(0001)-oriented Ti$_3$AlC$_2$ surface (space group P6$_3$/mmc)
functional: the study of a molecule's splitting in DFT (r2SCAN, on a path from the gas that only a learned potential relaxed)
remark: on the Ti side of (0001)
r2SCAN H$_2$O(g) dissociative chemisorption barrier: 0.00 eV

MgGa2GeN4 (space group Pmn21)
functional: G0W0 with spin-orbit coupling
theoretical energy gap: 3.99 eV

Mg$_3$BN$_3$ (space group P6$_3$/mmc)
functional: r2SCAN+rVV10, with faces that a learned potential relaxed and DFT didn't
formation energy of a 5 nm nanoparticle from MLIP-relaxed slabs (no DFT relaxation): -0.921 eV atom⁻¹

(110)-oriented ZrNb$_2$Tc surface (space group Immm)
functional: DFT (r2SCAN)
surface formation energy: 2.53 J/m2

CuIn$_2$AsTe$_2$ (space group Imm2)
functional: the study of doping limits (r2SCAN+rVV10, against HSE06's band edges)
p-type pinning energy relative to the VBM: 0.05 eV
E$_{CBM}$ − E$_{pin}$ for n-type doping: 0.13 eV

Y$_8$Si$_{11}$ (space group Imm2)
functional: DFT (r2SCAN)
incompressibility: 91 GPa

antiperovskite Ca$_3$SbN
functional: an optimally tuned hybrid (PBE-based)
tuned fraction of short-range exact exchange: 19.4 %
spread Ω of the Wannier function used in the optimal tuning: 1.83 Å²

SrPd (space group Cmcm)
functional: DFT (PBEsol)
net spin moment: 0.00 μ_B/atom

MgSi$_2$B$_2$O$_8$ (space group P$\bar{1}$)
functional: r2SCAN+rVV10
volume per atom: 8.6 Å3/atom

RbCuTe$_3$ (space group P$\bar{1}$)
functional: DFT (r2SCAN)
incompressibility: 20 GPa

NaCa$_8$SmTi$_{10}$Si$_{10}$O$_{50}$ (space group P1)
functional: r2SCAN+U
density: 3.69 g cm⁻³
formation energy with respect to competing phases: -1 meV atom⁻¹

rhombohedral RbLi6TaO6 (space group #166)
functional: r2SCAN+rVV10
net spin moment: 0.00 μ_B/atom

Y$_6$MoO$_{12}$ (space group R$\bar{3}$), spin-restricted
functional: DFT (r2SCAN)
volume per atom: 13.5 Å3/atom

Y$_2$Ti$_3$O$_9$ (space group Pnma), point defect Sc$_\text{Ti}$
functional: the study of a defect (r2SCAN, against HSE06's band edges)
formation energy of the defect with the Fermi level at mid-gap, under growth conditions that favour it: 0.92 eV

(10$\bar{1}$1)-oriented SrGa$_2$ surface (space group P6/mmm)
functional: DFT (r2SCAN)
work function Φ: 3.36 eV

CuAu$_2$ (space group I4/mmm)
functional: DFT (r2SCAN)
net spin moment: 0.00 μ_B/atom

Cu3Ga2(SeO3)6 (space group P21/c), (101) surface
functional: RPBE
remark: relaxed again to a c axis 13% longer than its try's
RPBE ΔE$_{ads}$(*H): -1.25 eV

3R-Lu$_2$CCl$_2$
functional: hybrid DFT (HSE06)
theoretical E$_g$ (direct): 1.85 eV

ZnIn2SnP4 (space group I-4), (121) surface
functional: r2SCAN+rVV10
surface formation energy: 0.94 J/m2

Sr16BiCo7Nb8O48 (space group P-1)
functional: r2SCAN+U
maximum local magnetic moment: 3.02 Bohr magnetons
μ_0M_s: 0.02 T
ferromagnetic stabilization energy relative to the lowest competing magnetic order: -8 meV per magnetic atom

La$_5$AgTe$_4$ (space group I4/m), elements: metals
functional: DFT (r2SCAN)
lowest energy change on exchanging the positions of two dissimilar atoms: 0.13 eV

(10$\bar{1}$2)-oriented PbY$_4$N$_3$ surface (space group P6$_3$/mmc)
functional: DFT (r2SCAN)
surface formation energy: 1.40 J/m2

HoBi (space group Fm$\bar{3}$m)
functional: DFT (r2SCAN)
elastic shear modulus: 38 GPa
tensile modulus: 94 GPa

MgBeTe$_2$ (space group I$\bar{4}$2d)
functional: r2SCAN+rVV10
theoretical E$_g$ (direct): 2.47 eV

Bi2Mg4O9 (space group P-3c1)
functional: hybrid DFT (HSE06)
smallest vertical energy difference, up to 5 eV, between the electron band and the next band near the conduction band edge in HSE06: 0.72 eV

(001)-oriented HgCdSbBr surface (space group Pmma)
functional: r2SCAN+rVV10
IP: 5.68 eV

orthorhombic PrRh2Sn4 (space group #62)
functional: DFT (r2SCAN)
density: 9.05 g cm⁻³
formation energy with respect to competing phases: -14 meV atom⁻¹
D(E$_F$): 0.30 per eV per atom

Ag$_{12}$HgS$_6$ (space group R$\bar{3}$)
functional: hybrid DFT (HSE06)
theoretical E$_g$ (direct): 1.59 eV

Ca$_{24}$Ru$_5$WO$_{36}$ (space group P$\bar{1}$)
functional: DFT (r2SCAN)
incompressibility: 117 GPa

Ag$_2$CdGeTe$_2$S$_2$ (space group C2), neutral point defect V$_\text{Ag}$
functional: r2SCAN+rVV10 with the RPA's correction
RPA-corrected silver vacancy formation energy: 0.60 eV

Pd$_{13}$Se$_2$ (space group P$\bar{1}$)
functional: DFT (r2SCAN)
net spin moment: 0.00 μ_B/atom

La6Sn3O2 (space group I4/mmm), (001) surface
functional: DFT (r2SCAN)
remark: on (001), next to La and Sn
r2SCAN N$_2$(g) dissociative chemisorption barrier: 0.76 eV
energy of dissociatively adsorbed N$_2$ with adjacent fragments, using the r²SCAN functional: -1.36 eV